Calculated properties

the reaction Al(EtCp)Cl2* → Al(EtCp)Cl* + Cl* on Al-terminated NiAl(100) was studied in rev-vdW-DF2, where its d(Al–Cl) at the transition state for the bond being cleaved equals 3.11 Å, its TS imaginary mode frequency with a frozen slab (absolute value) equals 75 cm^-1 and its ΔE_ZPE‡ for the forward reaction equals -0.04 eV.